Calculated properties

crystal, symmetry, case, functional, remark, principal ¹³⁹La hyperfine value (smallest in size) [MHz], principal ¹³⁹La hyperfine value (middle in size) [MHz], principal ¹³⁹La hyperfine value (largest in size) [MHz]
hexagonal La2O3, P-3m1, "Hf–vacancy complex (Hf_La–V_O), charge 0, spin 1/2, on the O site with 4 La at a mean 2.39 Å, about Cs symmetry, nucleus: La with 6 O at 2.34 to 2.76 Å, 3.86 Å from the atom with the most spin", HSE06, "hardly checked against measurements for such a metal; this charge is never the stable one; the orbital term is left out, and may be large; the isotropic part lacks core polarization", 84.7, 88.8, 128